Relaxed structures from a DFT study of Ru at the coincidence interface of Mo(110) with N-terminated TiN(111)

They can include metastable forms and reference structures, such as a clean host or a free molecule. Learned potentials proposed many of the starting structures, and made any amorphous part.

A slab (Mo83N52RuTi39), relaxed in r2SCAN with the first 40 atoms held:
175
Lattice="7.2762 2.5725 0 -1.819 12.8626 0 0 0 32.88" pbc="T T F"
Ti 1.447 0.794 12.41
Ti 2.827 3.326 12.444
Ti 5.783 3.336 12.438
Ti 1.125 11.125 12.406
Ti 4.052 11.103 12.439
Ti 2.544 13.684 12.387
Ti 5.472 13.695 12.376
Ti -0.108 3.313 12.483
Ti 4.223 5.902 12.506
Ti -0.28 8.522 12.495
Ti 5.615 8.504 12.55
Ti 1.272 5.947 12.568
Ti 2.655 8.497 12.605
N 1.364 2.379 13.618
N 4.292 2.438 13.577
N 1.12 12.862 13.637
N 5.439 15.36 13.578
N 2.763 4.922 13.72
N 5.657 4.893 13.733
N -0.326 10.363 13.742
N 4.077 12.933 13.737
N -0.099 4.889 13.768
N 4.308 7.502 13.803
N 2.532 10.395 13.789
N 5.403 10.395 13.829
N 1.118 7.726 13.937
Mo 1.327 3.854 15.044
Mo 4.039 3.883 15.068
Mo 5.771 6.43 15.09
Mo 2.882 6.502 15.072
Mo 1.113 11.383 15.127
Mo 5.624 13.909 15.115
Mo 2.06 1.147 15.241
Mo 6.667 3.719 15.226
Mo -0.511 8.806 15.199
Mo 3.935 11.397 15.161
Mo 2.918 13.994 15.183
Mo 0.17 6.25 15.302
Mo 4.79 8.903 15.285
Mo 2.164 9.014 15.379
Ru 4.113 9.33 5.401
N 1.374 2.517 6.514
N 4.314 2.508 6.505
N 5.701 5.109 6.53
N 4.165 7.73 6.511
N 2.72 10.138 6.498
N 5.504 10.142 6.491
N -0.291 10.165 6.526
N 1.112 12.756 6.498
N 4.042 12.757 6.507
N 5.436 15.354 6.498
N -0.176 5.085 6.567
N 2.767 5.108 6.551
N 1.224 7.629 6.572
Ti -0.095 1.626 7.291
Ti 2.844 1.617 7.282
Ti 1.317 4.197 7.346
Ti 4.242 4.206 7.318
Ti -0.376 11.903 7.293
Ti 2.568 11.917 7.321
Ti 5.491 11.922 7.332
Ti 3.959 14.495 7.293
Ti -0.233 6.753 7.401
Ti 2.688 6.778 7.393
Ti 5.655 6.776 7.373
Ti 1.156 9.324 7.381
Ti 4.118 9.338 7.795
N 1.434 0.791 8.786
N -0.12 3.377 8.849
N 2.819 3.379 8.823
N 5.767 3.369 8.797
N 1.177 11.041 8.814
N 2.558 13.636 8.782
N 5.5 13.625 8.795
N 1.286 5.941 8.882
N 4.218 5.957 8.867
N -0.252 8.479 8.859
N 2.685 8.486 8.932
N 5.629 8.502 8.921
N 4.099 11.057 8.884
Ti 1.368 2.469 9.955
Ti 4.317 2.476 9.956
Ti 5.705 5.043 9.979
Ti 2.763 5.054 10.012
Ti -0.303 10.209 9.993
Ti 1.103 12.774 9.959
Ti 4.036 12.766 9.979
Ti 5.442 15.341 9.952
Ti -0.17 5.073 10.068
Ti 1.259 7.639 10.108
Ti 2.617 10.212 10.094
Ti 5.621 10.22 10.116
Ti 4.181 7.618 10.153
N -0.066 1.63 11.192
N 2.872 1.641 11.17
N 4.271 4.202 11.221
N -0.346 11.935 11.174
N 2.586 11.946 11.218
N 3.993 14.507 11.167
N 1.328 4.2 11.268
N -0.203 6.776 11.346
N 2.725 6.766 11.347
N 5.679 6.762 11.308
N 1.185 9.358 11.309
N 5.528 11.944 11.254
N 4.121 9.354 11.35
Mo 2.981 2.506 17.338
Mo 5.728 2.489 17.34
Mo 0.258 2.511 17.375
Mo 2.099 5.074 17.389
Mo 4.807 5.091 17.384
Mo -0.623 12.755 17.374
Mo 2.094 12.762 17.406
Mo 4.815 12.762 17.417
Mo -0.646 5.048 17.469
Mo 1.176 7.623 17.494
Mo 3.908 7.619 17.484
Mo 0.255 10.207 17.453
Mo 3 10.229 17.519
Mo 5.719 10.215 17.493
Mo 2.083 1.206 19.626
Mo 1.2 3.771 19.638
Mo 3.922 3.775 19.626
Mo 6.642 3.777 19.619
Mo 2.977 14.07 19.646
Mo 0.275 6.337 19.682
Mo 3.008 6.34 19.664
Mo 5.739 6.336 19.655
Mo -0.659 8.916 19.678
Mo 2.078 8.92 19.695
Mo 4.817 8.911 19.697
Mo -1.58 11.501 19.652
Mo 1.145 11.499 19.662
Mo 3.882 11.502 19.678
Mo 0.26 2.484 21.861
Mo 2.983 2.488 21.876
Mo 5.709 2.482 21.883
Mo 2.092 5.046 21.887
Mo -0.637 5.055 21.89
Mo 4.813 5.055 21.866
Mo 1.181 7.629 21.895
Mo 3.909 7.628 21.897
Mo 0.266 10.218 21.883
Mo 2.995 10.208 21.888
Mo 5.723 10.216 21.902
Mo -0.653 12.787 21.865
Mo 2.085 12.804 21.882
Mo 4.815 12.791 21.886
Mo 2.104 1.188 24.101
Mo 1.192 3.777 24.11
Mo 3.938 3.763 24.127
Mo 6.64 3.79 24.051
Mo 0.268 6.345 24.138
Mo 3.003 6.346 24.139
Mo 5.744 6.346 24.149
Mo -0.662 8.916 24.116
Mo 4.807 8.915 24.144
Mo -1.577 11.525 24.123
Mo 1.159 11.485 24.061
Mo 3.866 11.511 24.133
Mo 2.992 14.069 24.146
Mo 2.065 8.92 24.155
Mo 0.354 2.433 26.229
Mo 3.064 2.571 26.186
Mo 2.112 5.063 26.234
Mo 4.876 5.052 26.211
Mo 2.927 10.216 26.214
Mo 5.694 10.2 26.236
Mo 0.165 10.253 26.236
Mo 4.741 12.681 26.201
Mo -0.633 5.049 26.259
Mo 1.169 7.641 26.258
Mo 3.908 7.631 26.258
Mo 0.592 12.753 26.4
Mo 5.358 15.376 26.407

A slab (Mo83N52RuTi39), relaxed in r2SCAN with the first 40 atoms held:
175
Lattice="7.2762 2.5725 0 -1.819 12.8626 0 0 0 32.88" pbc="T T F"
Ti 1.447 0.794 12.41
Ti 2.827 3.326 12.444
Ti 5.783 3.336 12.438
Ti 1.125 11.125 12.406
Ti 4.052 11.103 12.439
Ti 2.544 13.684 12.387
Ti 5.472 13.695 12.376
Ti -0.108 3.313 12.483
Ti 4.223 5.902 12.506
Ti -0.28 8.522 12.495
Ti 5.615 8.504 12.55
Ti 1.272 5.947 12.568
Ti 2.655 8.497 12.605
N 1.364 2.379 13.618
N 4.292 2.438 13.577
N 1.12 12.862 13.637
N 5.439 15.36 13.578
N 2.763 4.922 13.72
N 5.657 4.893 13.733
N -0.326 10.363 13.742
N 4.077 12.933 13.737
N -0.099 4.889 13.768
N 4.308 7.502 13.803
N 2.532 10.395 13.789
N 5.403 10.395 13.829
N 1.118 7.726 13.937
Mo 1.327 3.854 15.044
Mo 4.039 3.883 15.068
Mo 5.771 6.43 15.09
Mo 2.882 6.502 15.072
Mo 1.113 11.383 15.127
Mo 5.624 13.909 15.115
Mo 2.06 1.147 15.241
Mo 6.667 3.719 15.226
Mo -0.511 8.806 15.199
Mo 3.935 11.397 15.161
Mo 2.918 13.994 15.183
Mo 0.17 6.25 15.302
Mo 4.79 8.903 15.285
Mo 2.164 9.014 15.379
Ru 1.445 0.811 5.535
N 1.377 2.516 6.403
N 1.101 12.791 6.388
N 5.434 15.366 6.393
N 4.305 2.5 6.534
N 4.035 12.792 6.525
N -0.165 5.074 6.575
N 2.764 5.08 6.556
N 5.728 5.082 6.556
N 1.234 7.639 6.581
N 4.167 7.646 6.584
N -0.302 10.225 6.552
N 2.631 10.214 6.556
N 5.574 10.204 6.571
Ti 1.299 4.198 7.341
Ti 4.227 4.222 7.337
Ti 2.55 11.925 7.308
Ti 5.489 11.903 7.346
Ti 3.993 14.495 7.316
Ti -0.156 1.679 7.43
Ti 2.91 1.664 7.444
Ti -0.229 6.782 7.392
Ti 2.702 6.783 7.388
Ti 5.636 6.808 7.381
Ti 1.177 9.337 7.37
Ti 4.104 9.353 7.38
Ti -0.363 11.845 7.421
N 1.437 0.799 8.811
N 2.828 3.363 8.823
N 5.78 3.376 8.812
N 1.144 11.075 8.822
N 4.083 11.068 8.847
N 5.498 13.649 8.806
N 2.556 13.661 8.78
N -0.108 3.353 8.85
N 1.286 5.92 8.888
N 4.218 5.933 8.885
N -0.249 8.487 8.883
N 2.683 8.497 8.897
N 5.623 8.493 8.898
Ti 1.38 2.474 9.995
Ti 4.335 2.5 9.987
Ti 2.759 5.061 10.02
Ti 5.701 5.065 9.999
Ti -0.306 10.195 10.004
Ti 2.638 10.199 10.028
Ti 1.107 12.783 9.988
Ti 4.035 12.781 9.98
Ti 5.452 15.359 9.993
Ti -0.171 5.065 10.068
Ti 1.242 7.631 10.095
Ti 4.169 7.644 10.094
Ti 5.587 10.199 10.056
N -0.067 1.638 11.209
N 2.881 1.644 11.184
N 4.271 4.209 11.234
N -0.341 11.933 11.186
N 2.592 11.935 11.209
N 5.525 11.933 11.242
N 3.996 14.505 11.178
N 1.327 4.207 11.274
N -0.215 6.778 11.329
N 2.726 6.773 11.332
N 5.667 6.774 11.3
N 1.193 9.356 11.294
N 4.115 9.355 11.325
Mo 2.983 2.507 17.337
Mo 5.73 2.489 17.34
Mo 0.26 2.512 17.374
Mo 2.101 5.074 17.388
Mo 4.809 5.092 17.383
Mo -0.622 12.756 17.374
Mo 2.096 12.763 17.407
Mo 4.817 12.762 17.417
Mo -0.644 5.048 17.468
Mo 1.178 7.623 17.494
Mo 3.91 7.619 17.485
Mo 0.256 10.208 17.453
Mo 3.002 10.229 17.519
Mo 5.721 10.216 17.492
Mo 2.087 1.208 19.626
Mo 1.204 3.773 19.637
Mo 3.926 3.776 19.625
Mo 6.645 3.779 19.618
Mo 2.98 14.071 19.646
Mo 0.278 6.339 19.682
Mo 3.012 6.342 19.664
Mo 5.743 6.338 19.655
Mo -0.656 8.918 19.677
Mo 2.082 8.922 19.695
Mo 4.82 8.913 19.697
Mo -1.576 11.503 19.652
Mo 1.149 11.5 19.662
Mo 3.885 11.504 19.678
Mo 0.265 2.487 21.861
Mo 2.987 2.491 21.877
Mo 5.714 2.485 21.882
Mo 2.097 5.049 21.887
Mo -0.632 5.058 21.89
Mo 4.818 5.058 21.866
Mo 1.186 7.631 21.895
Mo 3.914 7.631 21.897
Mo 0.271 10.221 21.883
Mo 2.999 10.211 21.888
Mo 5.728 10.219 21.902
Mo -0.648 12.79 21.865
Mo 2.09 12.807 21.882
Mo 4.82 12.794 21.886
Mo 2.11 1.191 24.102
Mo 1.198 3.781 24.11
Mo 3.943 3.766 24.127
Mo 6.646 3.794 24.051
Mo 0.274 6.349 24.139
Mo 3.009 6.349 24.139
Mo 5.75 6.349 24.149
Mo -0.656 8.92 24.116
Mo 4.814 8.919 24.144
Mo -1.572 11.528 24.121
Mo 1.164 11.489 24.061
Mo 3.871 11.514 24.133
Mo 2.998 14.072 24.146
Mo 2.071 8.924 24.155
Mo 0.362 2.437 26.229
Mo 3.071 2.575 26.187
Mo 2.119 5.067 26.234
Mo 4.883 5.056 26.211
Mo 2.934 10.221 26.214
Mo 5.7 10.204 26.235
Mo 0.173 10.257 26.236
Mo 4.747 12.686 26.201
Mo -0.626 5.053 26.259
Mo 1.176 7.646 26.258
Mo 3.914 7.635 26.258
Mo 0.599 12.757 26.401
Mo 5.365 15.379 26.406

A slab (Mo82N52RuTi39), relaxed in r2SCAN with the first 40 atoms held:
174
Lattice="7.2762 2.5725 0 -1.819 12.8626 0 0 0 32.88" pbc="T T F"
Ti 1.447 0.794 12.41
Ti 2.827 3.326 12.444
Ti 5.783 3.336 12.438
Ti 1.125 11.125 12.406
Ti 4.052 11.103 12.439
Ti 2.544 13.684 12.387
Ti 5.472 13.695 12.376
Ti -0.108 3.313 12.483
Ti 4.223 5.902 12.506
Ti -0.28 8.522 12.495
Ti 5.615 8.504 12.55
Ti 1.272 5.947 12.568
Ti 2.655 8.497 12.605
N 1.364 2.379 13.618
N 4.292 2.438 13.577
N 1.12 12.862 13.637
N 5.439 15.36 13.578
N 2.763 4.922 13.72
N 5.657 4.893 13.733
N -0.326 10.363 13.742
N 4.077 12.933 13.737
N -0.099 4.889 13.768
N 4.308 7.502 13.803
N 2.532 10.395 13.789
N 5.403 10.395 13.829
N 1.118 7.726 13.937
Mo 1.327 3.854 15.044
Mo 4.039 3.883 15.068
Mo 5.771 6.43 15.09
Mo 2.882 6.502 15.072
Mo 1.113 11.383 15.127
Mo 5.624 13.909 15.115
Mo 2.06 1.147 15.241
Mo 6.667 3.719 15.226
Mo -0.511 8.806 15.199
Mo 3.935 11.397 15.161
Mo 2.918 13.994 15.183
Mo 0.17 6.25 15.302
Mo 4.79 8.903 15.285
Mo 2.164 9.014 15.379
N 1.363 2.516 6.519
N 4.303 2.508 6.507
N 5.698 5.094 6.538
N -0.303 10.194 6.533
N 1.09 12.778 6.503
N 4.032 12.771 6.515
N 5.425 15.36 6.5
N -0.176 5.085 6.577
N 2.76 5.092 6.558
N 1.231 7.635 6.587
N 4.165 7.645 6.587
N 2.636 10.193 6.555
N 5.572 10.198 6.574
Ti -0.104 1.63 7.283
Ti 2.834 1.625 7.273
Ti 1.299 4.21 7.33
Ti 4.235 4.208 7.304
Ti -0.384 11.911 7.28
Ti 2.557 11.912 7.297
Ti 5.499 11.915 7.321
Ti 3.953 14.485 7.273
Ti -0.235 6.781 7.384
Ti 2.702 6.784 7.378
Ti 5.639 6.787 7.359
Ti 1.163 9.346 7.35
Ti 4.104 9.35 7.372
N 1.432 0.797 8.807
N 2.82 3.378 8.849
N 5.766 3.375 8.822
N 1.159 11.055 8.845
N 2.554 13.647 8.806
N 5.497 13.635 8.82
N -0.118 3.372 8.876
N 1.287 5.933 8.916
N 4.218 5.938 8.901
N -0.246 8.485 8.899
N 2.691 8.492 8.92
N 5.625 8.498 8.921
N 4.093 11.053 8.873
Ti 1.372 2.464 9.946
Ti 5.439 15.339 9.949
Ti 4.321 2.475 9.951
Ti 5.705 5.049 9.968
Ti 2.76 5.056 10.002
Ti -0.304 10.202 9.984
Ti 2.642 10.196 10.017
Ti 5.59 10.205 10.049
Ti 1.105 12.769 9.954
Ti 4.033 12.773 9.964
Ti -0.168 5.067 10.06
Ti 1.248 7.635 10.095
Ti 4.176 7.643 10.088
N -0.066 1.634 11.197
N 2.874 1.64 11.173
N 4.273 4.204 11.227
N -0.345 11.935 11.176
N 2.589 11.936 11.207
N 5.526 11.935 11.243
N 3.993 14.505 11.169
N 1.329 4.203 11.272
N -0.212 6.778 11.333
N 2.728 6.773 11.337
N 5.67 6.77 11.3
N 1.194 9.359 11.294
N 4.12 9.353 11.33
Mo 2.981 2.505 17.339
Mo 5.727 2.487 17.342
Mo 0.258 2.51 17.378
Mo 2.099 5.07 17.39
Mo 4.807 5.088 17.383
Mo -0.625 12.755 17.374
Mo 2.093 12.762 17.407
Mo 4.814 12.761 17.416
Mo -0.646 5.045 17.469
Mo 1.176 7.62 17.491
Mo 3.908 7.616 17.485
Mo 0.253 10.206 17.454
Mo 2.998 10.226 17.517
Mo 5.717 10.214 17.493
Mo 2.081 1.202 19.629
Mo 1.198 3.766 19.639
Mo 3.922 3.77 19.629
Mo 6.641 3.773 19.621
Mo 2.975 14.067 19.645
Mo 0.273 6.332 19.682
Mo 3.004 6.334 19.663
Mo 5.74 6.331 19.658
Mo -0.662 8.911 19.673
Mo 2.077 8.917 19.693
Mo 4.814 8.905 19.693
Mo -1.584 11.498 19.652
Mo 1.143 11.496 19.66
Mo 3.879 11.499 19.68
Mo 0.26 2.476 21.869
Mo 2.98 2.482 21.878
Mo 5.706 2.476 21.889
Mo 2.089 5.04 21.889
Mo 4.811 5.048 21.865
Mo -0.644 5.051 21.892
Mo 1.173 7.619 21.889
Mo 3.909 7.621 21.892
Mo 0.263 10.214 21.878
Mo 2.99 10.203 21.889
Mo 5.717 10.212 21.899
Mo -0.65 12.781 21.867
Mo 2.08 12.801 21.888
Mo 4.815 12.789 21.875
Mo 2.101 1.172 24.122
Mo 1.19 3.775 24.11
Mo 3.931 3.755 24.131
Mo 6.64 3.779 24.058
Mo 0.26 6.346 24.144
Mo 3.003 6.344 24.136
Mo -0.665 8.917 24.121
Mo 2.053 8.897 24.128
Mo 4.794 8.915 24.146
Mo -1.584 11.506 24.128
Mo 1.164 11.461 24.064
Mo 3.874 11.519 24.122
Mo 2.988 14.058 24.141
Mo 5.74 6.34 24.151
Ru 2.886 10.244 26.131
Mo 0.347 2.436 26.236
Mo 3.029 2.59 26.202
Mo 4.887 5.043 26.206
Mo 2.119 5.075 26.235
Mo 3.919 7.641 26.249
Mo 1.185 7.653 26.239
Mo 5.7 10.216 26.238
Mo 0.146 10.26 26.245
Mo 4.731 12.608 26.218
Mo -0.643 5.054 26.254
Mo 0.642 12.752 26.404
Mo 5.419 15.336 26.401

A slab (Mo82N52RuTi39), relaxed in r2SCAN with the first 40 atoms held:
174
Lattice="7.2762 2.5725 0 -1.819 12.8626 0 0 0 32.88" pbc="T T F"
Ti 1.447 0.794 12.41
Ti 2.827 3.326 12.444
Ti 5.783 3.336 12.438
Ti 1.125 11.125 12.406
Ti 4.052 11.103 12.439
Ti 2.544 13.684 12.387
Ti 5.472 13.695 12.376
Ti -0.108 3.313 12.483
Ti 4.223 5.902 12.506
Ti -0.28 8.522 12.495
Ti 5.615 8.504 12.55
Ti 1.272 5.947 12.568
Ti 2.655 8.497 12.605
N 1.364 2.379 13.618
N 4.292 2.438 13.577
N 1.12 12.862 13.637
N 5.439 15.36 13.578
N 2.763 4.922 13.72
N 5.657 4.893 13.733
N -0.326 10.363 13.742
N 4.077 12.933 13.737
N -0.099 4.889 13.768
N 4.308 7.502 13.803
N 2.532 10.395 13.789
N 5.403 10.395 13.829
N 1.118 7.726 13.937
Mo 1.327 3.854 15.044
Mo 4.039 3.883 15.068
Mo 5.771 6.43 15.09
Mo 2.882 6.502 15.072
Mo 1.113 11.383 15.127
Mo 5.624 13.909 15.115
Mo 2.06 1.147 15.241
Mo 6.667 3.719 15.226
Mo -0.511 8.806 15.199
Mo 3.935 11.397 15.161
Mo 2.918 13.994 15.183
Mo 0.17 6.25 15.302
Mo 4.79 8.903 15.285
Mo 2.164 9.014 15.379
N 1.363 2.517 6.519
N 4.303 2.508 6.507
N 5.698 5.094 6.539
N -0.303 10.194 6.533
N 1.09 12.778 6.503
N 4.032 12.771 6.515
N 5.425 15.36 6.5
N -0.176 5.085 6.577
N 2.76 5.092 6.558
N 1.23 7.635 6.588
N 4.164 7.645 6.587
N 2.636 10.193 6.556
N 5.572 10.198 6.574
Ti -0.105 1.63 7.283
Ti 2.834 1.625 7.274
Ti 1.299 4.21 7.331
Ti 4.235 4.208 7.304
Ti -0.384 11.912 7.28
Ti 2.557 11.912 7.297
Ti 5.498 11.915 7.321
Ti 3.952 14.485 7.274
Ti -0.235 6.782 7.385
Ti 2.702 6.784 7.379
Ti 5.639 6.787 7.36
Ti 1.163 9.346 7.35
Ti 4.104 9.35 7.372
N 1.432 0.797 8.807
N 2.82 3.378 8.849
N 5.766 3.375 8.823
N 1.159 11.055 8.845
N 2.554 13.647 8.806
N 5.497 13.635 8.82
N -0.118 3.372 8.877
N 1.287 5.934 8.917
N 4.218 5.938 8.902
N -0.246 8.485 8.899
N 2.691 8.492 8.92
N 5.625 8.498 8.921
N 4.093 11.053 8.874
Ti 1.372 2.464 9.946
Ti 5.439 15.339 9.95
Ti 4.321 2.475 9.951
Ti 5.705 5.049 9.968
Ti 2.76 5.056 10.002
Ti -0.304 10.202 9.984
Ti 2.642 10.196 10.017
Ti 5.59 10.205 10.049
Ti 1.105 12.769 9.954
Ti 4.033 12.773 9.964
Ti -0.167 5.067 10.06
Ti 1.248 7.635 10.095
Ti 4.176 7.643 10.089
N -0.066 1.634 11.196
N 2.874 1.64 11.173
N 4.273 4.204 11.227
N -0.345 11.934 11.176
N 2.589 11.936 11.207
N 5.526 11.935 11.243
N 3.993 14.505 11.169
N 1.329 4.203 11.272
N -0.212 6.778 11.333
N 2.728 6.773 11.337
N 5.67 6.769 11.3
N 1.194 9.359 11.295
N 4.12 9.353 11.329
Mo 2.981 2.503 17.34
Mo 5.728 2.487 17.342
Mo 0.258 2.509 17.377
Mo 2.097 5.071 17.39
Mo 4.807 5.087 17.381
Mo -0.626 12.753 17.374
Mo 2.092 12.76 17.408
Mo 4.813 12.76 17.417
Mo -0.647 5.045 17.468
Mo 1.174 7.621 17.491
Mo 3.907 7.616 17.485
Mo 0.251 10.205 17.455
Mo 2.997 10.226 17.518
Mo 5.717 10.213 17.493
Mo 2.081 1.2 19.629
Mo 1.197 3.765 19.635
Mo 3.921 3.768 19.626
Mo 6.638 3.769 19.619
Mo 2.973 14.063 19.647
Mo 0.27 6.331 19.681
Mo 3.005 6.336 19.659
Mo 5.737 6.331 19.654
Mo -0.663 8.912 19.676
Mo 2.072 8.916 19.695
Mo 4.812 8.906 19.694
Mo -1.584 11.496 19.655
Mo 1.141 11.494 19.664
Mo 3.876 11.497 19.681
Mo 0.254 2.475 21.86
Mo 2.973 2.48 21.879
Mo 5.702 2.472 21.886
Mo -0.644 5.048 21.893
Mo 2.085 5.037 21.884
Mo 4.805 5.041 21.858
Mo 1.178 7.624 21.887
Mo 3.905 7.62 21.892
Mo 0.26 10.213 21.886
Mo 2.992 10.2 21.889
Mo 5.717 10.21 21.901
Mo -0.659 12.778 21.869
Mo 2.08 12.797 21.891
Mo 4.81 12.783 21.888
Mo 2.094 1.183 24.107
Mo 1.18 3.775 24.107
Mo 3.929 3.756 24.133
Mo 6.634 3.785 24.053
Mo 0.272 6.349 24.121
Mo 2.997 6.332 24.139
Mo 5.721 6.322 24.132
Mo -0.671 8.899 24.114
Mo 4.802 8.9 24.146
Mo -1.585 11.515 24.136
Mo 1.148 11.471 24.069
Mo 3.862 11.5 24.138
Mo 2.988 14.062 24.142
Mo 2.061 8.905 24.156
Mo 3.007 2.558 26.193
Ru -0.61 5.026 26.155
Mo 2.131 5.042 26.245
Mo 4.866 5.072 26.197
Mo 1.155 7.605 26.237
Mo 0.156 10.219 26.241
Mo 2.924 10.186 26.218
Mo 5.667 10.201 26.246
Mo 4.746 12.637 26.214
Mo 0.359 2.414 26.25
Mo 3.883 7.631 26.263
Mo 7.149 2.529 26.417
Mo 0.547 12.73 26.409
